Simulation summary

Formula, Space group, expt., Functional, Remark, ΔH_f [eV per atom]
Ta3NbNi4, "I4mm, no. 107", -, DFT-LDA, doubtful: it includes the strain energy of another functional's geometry, -0.21
tetragonal Zn2TiO4, -, "formation enthalpy -1649.8 kJ/mol, or -2.4427 eV/atom (tetragonal, 298 K)", vdW-DF2, doubtful: it includes the strain energy of another functional's geometry, -2.36
CaAs2, "Pnma, no. 62", -, SevenNet-0 (machine-learned potential), -, -0.76
KIrS2, "R-3m, no. 166", -, optB86b-vdW, doubtful: it includes the strain energy of another functional's geometry, -0.85
Mg5AuZn2, "I4/mcm, no. 140", -, r2SCAN meta-GGA, -, -0.22
Ni3Ag3Au2In16, "I222, no. 23", -, r2SCAN meta-GGA, -, -0.09
In3Ga5Se4S4, "Pm, no. 6", -, PET-OMat-S+D3(BJ) (machine-learned potential), -, -0.59
Zr5S2, "C2/c, no. 15", -, MACE-MPA-0 (machine-learned potential), doubtful: it relaxed to a cell whose proportions differ from the given one's by over 8%, -0.92
In6BiSb2Se3, C2/m, -, HSE06 hybrid DFT, -, -0.27
Sr2Bi3, Pnna, -, r²SCAN+rVV10, doubtful: it includes the strain energy of another functional's geometry, -0.85
Ga3PAs2, "C2, no. 5", -, vdW-DF-cx, doubtful: it includes the strain energy of another functional's geometry, -0.33
In4Sn4Bi3Sb, "P3m1, no. 156", -, HSE06 hybrid DFT, doubtful: it includes the strain energy of another functional's geometry, 0.06
Sr2Ag2Ge, C2/c, -, SOGGA, doubtful: it includes the strain energy of another functional's geometry, -0.34
CdGeAsP, "I212121, no. 24", -, DFT (PBEsol), -, -0.07
Ni3GaTe2, "P63/mmc, no. 194", -, DFT-LDA, doubtful: it includes the strain energy of another functional's geometry, -0.27
Sc2CuGa3, "P3m1, no. 156", -, HSE06 hybrid DFT, doubtful: it includes the strain energy of another functional's geometry, -0.63
HfZr2TiS2O6, "C2, no. 5", -, SCAN, doubtful: it includes the strain energy of another functional's geometry, -2.95
Ca2MgAsSb, "Cmc21, no. 36", -, r2SCAN meta-GGA, -, -1.17
Nb4B2SnS, "P-6m2, no. 187", -, DFT (PBEsol), -, -0.75
KRbSn2S2O, "C2/m, no. 12", -, DFT (PBEsol), -, -0.98
RuB2, "Pmmn, no. 59", -, GAM, doubtful: it includes the strain energy of another functional's geometry, -0.29
Nb2CSe2, "R-3m, no. 166", -, DFT-LDA, doubtful: it includes the strain energy of another functional's geometry, -0.85
NbV2S6, "Cm, no. 8", -, DFT (PBEsol), doubtful: it includes the strain energy of another functional's geometry, -1.05
Fe2Co3PtNi2, Cmmm, -, PET-OMat-S (machine-learned potential), -, -0.08
CaPbSn2Te4, "Imma, no. 74", -, DFT (PBEsol), -, -0.63
W2Ru4IrPt, "Amm2, no. 38", -, MACE-MPA-0 (machine-learned potential), -, -0.21
Sc2ZrTi3Nb2C8, "C2/m, no. 12", -, HSE06 hybrid DFT, -, -0.82
Mg4ZnSTeSe3, "P1, no. 1", -, HSE06 hybrid DFT, -, -1.23
Sn3Ge3Si5C, "Cm, no. 8", -, MS-PBEl, doubtful: it includes the strain energy of another functional's geometry, 0.29
BaSr2Pd2Cd2, "C2/c, no. 15", -, r2SCAN meta-GGA, -, -0.47
CaPdGe2, "Cmcm, no. 63", -, PET-MAD-S 1.6 (machine-learned potential), -, -0.62
La2SbSe, "R-3m, no. 166", -, TM, doubtful: it includes the strain energy of another functional's geometry, -1.69